Simulation summary

| Crystal | Space group | Case | Theory | ε_∞ (AMSET input) |
|---|---|---|---|---|
| LiAsSeS | Cc | - | perturbation theory (r²SCAN) | 12.8 |
| cubic Li2S | - | - | perturbation theory (r²SCAN) | 3.6 |
| AgAlTe2 | P-4m2 | temperature: 300, carriers: holes, doping: 19 | r2SCAN meta-GGA | 7.6 |
| LaInI4 | C2/m | - | perturbation theory (r²SCAN) | 4.5 |
| LiI | P4/nmm | temperature: 300, bands: hse06, carriers: holes, doping: 19 | perturbation theory (r²SCAN) | 3.2 |
| LiIrS2 | P-3m1 | temperature: 300, bands: hse06, carriers: holes, doping: 19 | perturbation theory (r²SCAN) | 10.0 |
| LiSr2CuN2 | C2/m | temperature: 300, bands: hse06, carriers: holes, doping: 19 | perturbation theory (r²SCAN) | 6.0 |
| GaSi6SCl | P3m1 | temperature: 300, bands: hse06, carriers: electrons, doping: 19 | perturbation theory (r²SCAN) | 7.9 |
| RbSnSiH | P3m1 | temperature: 300, bands: hse06, carriers: electrons, doping: 19 | perturbation theory (r²SCAN) | 8.4 |
| Ba2Mg2SnN4 | Ibam | temperature: 300, bands: hse06, carriers: electrons, doping: 19 | perturbation theory (r²SCAN) | 6.1 |
| BeICl | Immm | temperature: 300, bands: hse06, carriers: holes, doping: 19 | perturbation theory (r²SCAN) | 3.0 |
| alpha-Si3N4 | P31c | temperature: 300, bands: hse06, carriers: electrons, doping: 19 | perturbation theory (r²SCAN) | 4.0 |